DFT results

DD-PBE0 on HSE06 geometries run on AlN, nickel-on-aluminum substitution, charge +1, spin 1, about C3v symmetry, nucleus: Al with 4 N at 1.89 Å, 5.03 Å from the atom with the most spin (remark: may be spin-contaminated; the isotropic part lacks core polarization) finished: ²⁷Al isotropic hyperfine coupling constant = -1.52 MHz, axial part b of the aluminum-27 hyperfine interaction (A∥ = A_iso + 2b) = 0.04 MHz